We ran HISS on an isolated sheet of TaSeTe (#156) (layer count 2) and found that its theoretical band gap E$_g$ is 0.00 eV.